Calculated properties

According to binary-encounter-Bethe (BEB) theory on G0W0 levels//ωB97X-D3(BJ), gaseous AlMe(PH3) (name: methyl(phosphine)aluminium) (remark: not checked against measurements) has a total electron-impact ionization cross section at 8 eV of 0.345 Å², a total electron-impact ionization cross section at 10 eV of 1.25 Å², a total electron-impact ionization cross section at 12 eV of 2.24 Å², a total electron-impact ionization cross section at 15 eV of 4.09 Å², a total electron-impact ionization cross section at 20 eV of 7.26 Å² and a total electron-impact ionization cross section at 30 eV of 10.9 Å².
According to PBE0-D3(BJ)/SMD//B3LYP-D4, the solution-phase oxidation by HO2⁻ of the Si–Si linkage in Si(SiH3)F2–SiH3 (a cluster mimicking silicon, with water as solvent) (2 further explicit waters, etchant at 1 mol/L, multistep oxidation) (remark: this method missed its lab check) has a Gibbs energy of the reactant complex relative to the separated reactants (25 °C) of 27.2 kJ/mol, a Gibbs energy of the intermediate relative to the separated reactants (adduct, 25 °C) of -36.4 kJ/mol, a Gibbs energy of the second transition state relative to the separated reactants (Si-O forms, Si-Si breaks, O-O breaks and H transfer, 25 °C) of -23.1 kJ/mol and a Gibbs energy of the product complex relative to the separated reactants (25 °C) of -561.6 kJ/mol.
At the hybrid DFT (HSE06) level, near-interface N vacancy in HfO2/GaN(0001) (1.5 Å into the GaN from interface 1, the Ga face, (0001), of GaN against HfO2, total charge +2, reaction: H in the N vacancy → the vacancy + H on a nearby anion) (remark: one path at one site in one model; an end point may not be fully relaxed; the products have a lower arrangement; not checked against measurements) shows a reverse barrier of 0.84 eV.
According to harmonic transition-state theory on r²SCAN+rVV10//rev-vdW-DF2, SiHF2(ads) → SiF2(ads) + H(ads) on Ti5Si3(0001) with mixed Si/Ti termination (remark: the same calculation in rev-vdW-DF2 missed its lab check on barriers; run without spin, with rev-vdW-DF2's change with spin added; the program warned about an electronic state) has a log10 of the forward rate constant in s⁻¹ (200 °C) of 8.3, a log10 of the forward rate constant in s⁻¹ (300 °C) of 9.1, a log10 of the forward rate constant in s⁻¹ (400 °C) of 9.7 and a log10 of the backward rate constant in s⁻¹ (300 °C, per site at unit coverages) of 2.3.
At the r²SCAN+rVV10 level, F_As in Al2SbAs (space group #115) (an ordered alloy) shows a Bader charge of the F atom (defect charge +2) of -0.97 e and a Bader charge of the F atom (defect charge 0) of -1.01 e.
According to DD-r²SCAN, F on O's site next to Zn on Al's site in alpha-Al2O3 (space group R-3c) (in its lowest form at each charge) (remark: the supercell may bias an open shell's anisotropy; not checked against measurements) has a lowest principal value of the elastic dipole (positive if it expands the crystal) (charge +1, Fermi level at the valence band top) of 7.9 eV, a middle principal value of the elastic dipole (positive if it expands the crystal) (charge +1, Fermi level at the valence band top) of 11.9 eV and a highest principal value of the elastic dipole (positive if it expands the crystal) (charge +1, Fermi level at the valence band top) of 17.0 eV.
At the rev-vdW-DF2 level, Ru(hfac)2(CO)2 adsorbed on Ru(0001) precovered with 0.6 hfac per nm² (1.59 nm² cell, hfac: hexafluoroacetylacetonate) (remark: an adsorbed state may be short-lived) shows a longest C-F bond length within the adsorbate of 1.39 Å.
According to RPBE on rescaled r²SCAN geometries, an excess boron atom in a-TaN (in one cell, at the highest saddle of the easiest endless path, with nearby atoms N 1.39, Ta 2.13, Ta 2.33, Ta 2.36 Å away, without zero-point energy) (remark: not checked against measurements; the glass itself settled at a site, which makes this unsure; a most stable site has a host atom moved to another place, and a lower one may have been missed; for H in metallic glasses such barriers are mostly above the measured ones; a learned potential made the glass) has an activation energy of diffusion of 3.09 eV.
At the RPBE//rev-vdW-DF2 level, SiHI2 on δ-Ni2Si(100) in the b < a < c setting, Ni-terminated, precovered with Si (13.4 nm⁻²) (1.05 nm² cell) (remark: the same calculation in rev-vdW-DF2 missed its lab check on clean surfaces; the surface itself rearranges; an adsorbed state may be short-lived) shows a change in adsorption energy from the clean surface (positive if weaker) of 1.00 eV.
At the PBE0-D3(BJ)//ωB97X-D3(BJ) level, the gas-phase dissociative ionization e⁻ + Mg(EtCp)(NH2) → Mg(EtCp) + NH2⁺ + 2 e⁻ (remark: not checked against measurements) shows a thermochemical threshold energy at 0 K of 14.49 eV.
According to LAK on r²SCAN geometries, an H atom (of a hydroxyl; nearest O at 0.974 and 2.10 Å; its O has Zn at 2.16 Å (which has 4 O), Zn at 2.19 Å (4 O), Zn at 2.19 Å (4 O)) at interstitial H (charge -1; as a hydroxyl; nearest metals Zn at 2.3 Å, Zn at 2.5 Å, Zn at 2.8 Å, Zn at 3.0 Å and Zn at 3.4 Å) in gallium zinc oxide (amorphous, 1 Ga per 5 Zn) (remark: such values missed their lab check, which had only other elements; a learned potential made the glass; metals trap two of the electrons, and in HSE06 such forms are almost never as stable as charge +1; includes a lasting rearrangement of the glass) has a quadrupole coupling C_Q of ²H of 0.278 MHz and a field-gradient asymmetry η of 0.02.
According to r²SCAN+rVV10, Cr-doped layered hexagonal GaN (4.17% of cation sites, layers held flat) (stress-free, one quasi-random Ga46Cr2N48 cell) has a volume per cation site of 22.16 Å³, a c/a ratio of 1.409 and a net spin moment of the cell (from a start with parallel spins) of 6 μB.
At the r²SCAN+rVV10 level, O/GaAs(110) with 26.6 O atoms nm⁻² adsorbed on the originally clean surface (1.35 nm² cell) (remark: a rebuilt layer, which a real surface needn't reach) shows a mean Bader charge before the modification (surface Ga bonded to 1 O of the added atoms) of 0.73 e, a mean Bader charge after the modification (surface Ga bonded to 1 O of the added atoms) of 1.03 e, a mean length of the intact back bonds to As before the modification (surface Ga bonded to 1 O of the added atoms) of 2.458 Å and a mean length of the intact back bonds to As after the modification (surface Ga bonded to 1 O of the added atoms) of 2.471 Å.
At the HSE06 on r²SCAN geometries level, a Ga atom (bonded to 4 O; 3.85 Å from the defect) at an O vacancy (charge 0; the missing O was bonded to 4 Ga; nearest metals Ga at 2.0 Å, Ga at 2.1 Å, Ga at 2.3 Å, Ga at 2.3 Å and Ga at 3.1 Å) in Ga2O3 with an amorphous structure (remark: such values missed their lab check; a learned potential made the glass) shows a quadrupole coupling C_Q of ⁷¹Ga of 19.4 MHz.
According to LAK on r²SCAN geometries, an O atom (bonded to 2 In and 1 Zn at 2.00 to 2.08 Å) in non-crystalline In–Ga–Zn oxide with [In]:[Ga]:[Zn] = 5:1:3 (defect-free, quenched sample 5) (remark: such values missed their lab check; a learned potential made the glass) has a quadrupole coupling C_Q of ¹⁷O of 5.15 MHz.
At the r²SCAN+rVV10 level, one H2O molecule in amorphous-phase Hf2Si2O5N2 (at one cell's lowest site, centred 2.21 Å from the nearest atom of the undisturbed glass, closest contact H to O 1.48 Å, at rest) (remark: a learned potential made the glass; for the intact gas, which may also react with the glass) shows a harmonic wavenumber of the guest with the glass held still (7th highest mode) of 550 cm-1, a harmonic wavenumber of the guest with the glass held still (8th highest mode) of 320 cm-1 and a harmonic wavenumber of the guest with the glass held still (9th highest mode) of 180 cm-1.
According to DFT (r2SCAN), cleavage on the (001) plane of BaTiO3 (space group P4mm) (tetragonal perovskite structure, cut between atomic planes 1.97 Å apart, with O outermost on one side and Ba on the other) (remark: in r2SCAN the structure is unstable, or nearly so, even before it's strained) has a largest atomic magnetic moment (at a rigid opening of 3.6 Å) of 0.08 μB.
At the hybrid DFT (HSE06) level, Mg_C–S_C in diamond (C) (charge +1, spin 1/2, about C3v symmetry, nucleus: Mg with 9 C at 1.82 to 2.24 Å and 1 S at 2.16 Å, part of the defect, 1.82 Å from the atom with the most spin) (remark: the isotropic part lacks core polarization) shows an isotropic ²⁵Mg hyperfine coupling a of -77.4 MHz and an axial ²⁵Mg hyperfine coupling b (A∥ = a + 2b) of -0.20 MHz.
According to r²SCAN+rVV10//rev-vdW-DF2, CH3CCHCCH2(a) → CH3CCHCCH(a) + H(a) on the Al-terminated (10-11) face of Ni2Al3 (remark: not checked against measurements) has a reaction energy (each species adsorbed separately) of -0.09 eV.
At the hybrid DFT (HSE06) level, Cu_Sn in zinc tin oxide Zn2SnO4 (space group #91) (remark: this charge state isn't settled) shows a distance from the Cu atom to its nearest neighbour, O (charge -2) of 1.96 Å and a displacement of the Cu atom from the lattice site (charge -2) of 0.04 Å.
At the hybrid DFT (HSE06) level, Sr_Zr–v_O in monoclinic ZrO2 (charge +1, spin 1/2, on the O site with 3 Zr at a mean 2.09 Å, about C1 symmetry, nucleus: Zr with 7 O at 2.02 to 2.38 Å, 2.34 Å from the atom with the most spin) (remark: this charge is never the stable one; the isotropic part is numerically unsure by about 3 MHz; the isotropic part lacks core polarization) shows a principal ⁹¹Zr hyperfine value (smallest in size) of 9.54 MHz, a principal ⁹¹Zr hyperfine value (middle in size) of 12.1 MHz and a principal ⁹¹Zr hyperfine value (largest in size) of 12.5 MHz.
According to rev-vdW-DF2 on r²SCAN+rVV10 geometries, one NH3 molecule in BSG dielectric containing four boron atoms per 15 silicon atoms (represented by Si30B8O72) (at one cell's lowest site, centred 2.09 Å from the nearest atom of the undisturbed glass, closest contact N to B 1.65 Å) (remark: not checked against measurements; the glass is a bond-switching model) has a solution energy (from the free gas, negative if bound) of -1.03 eV.
At the r²SCAN+rVV10 level, a freestanding (-111)-oriented monoclinic Hf0.5Zr0.5O2 (P21/c) thin film with a thickness of 6 cation layers (Hf and Zr in alternate planes, with 2 H2O taken up on each face, doped with 2 Y for Hf and 1 O vacancy per 44 Å² cell, dopants in the middle layers) (remark: not checked against measurements; sensitive to the arrangement of H; its sign can depend on which middle layer the dopants took) shows a change on doping in the vacuum-level step (face with the higher vacuum level before doping minus face with the lower vacuum level before doping) of -0.23 eV.
At the RPBE//rev-vdW-DF2 level, the reaction CH2CCH2* → CH2CCH* + H* on Al/Cu-terminated η2-CuAl(001) (axes b < c < a) (remark: not checked against measurements) shows a reaction energy (each species adsorbed separately) of 0.94 eV.